GeBiSbSe$_{4}$, neutral Se$_{\mathrm{Sb}}$ center in a sheet, 28-atom cell, chemical potentials of the pure elements by rev-vdW-DF2 → formation energy E$_{f}$ 1.24 eV
(11$\bar{2}$0) Al$_{3}$PAs$_{2}$ surface in P3m1, 9.9 Å thick by r²SCAN+D3(BJ) → electron affinity 4.60 eV